Zn8S5Te3 (space group Cm) was studied in HSE, where its formation energy from the elements equals -0.78 eV per atom.
HfAg3 (space group P4/nmm) was studied in r²SCAN, where its formation energy from the elements equals -0.03 eV per atom.
Within HSE, IrCu3 (space group P63/mmc) (remark: doubtful: it includes the strain energy of another functional's geometry) is found to have a formation energy from the elements of 0.20 eV per atom.
Within PET-OMat-S (machine-learned potential), orthorhombic Ta3V3Co10 (space group Imm2, No. 44) is found to have a formation energy from the elements of -0.17 eV per atom.
A 2D sheet of monoclinic VSn2S4Se2 (space group C2/m, No. 12) (1-layer slab) was studied in r²SCAN+D3(BJ), where its formation energy from the elements equals -0.55 eV per atom.
triclinic SrAg2SiTe3Se (space group P1, No. 1) was studied in SG4, where its formation energy from the elements equals -0.49 eV per atom.
orthorhombic In2AlGa2As4Bi (space group C222_1, No. 20) was studied in GGA-PBEsol, where its formation energy from the elements equals -0.17 eV per atom.
Within HSE, Mg3PdGa2Al3 (space group P-62m) (remark: doubtful: it includes the strain energy of another functional's geometry) is found to have a formation energy from the elements of -0.36 eV per atom.
Within PET-OMat-S (machine-learned potential), monoclinic MnAu8Cu2 (space group C2/m, No. 12) is found to have a formation energy from the elements of -0.06 eV per atom.
Within WC, rhombohedral NaAlPb2O6 (space group R3, No. 146) (remark: doubtful: it includes the strain energy of another functional's geometry) is found to have a formation energy from the elements of -1.56 eV per atom.
Within GGA-PBEsol, tetragonal BaCaZn (space group I4mm, No. 107) is found to have a formation energy from the elements of -0.12 eV per atom.
Within MACE-MPA-0 (machine-learned potential), Hf2FeCo3Ni3 (space group P1) is found to have a formation energy from the elements of -0.31 eV per atom.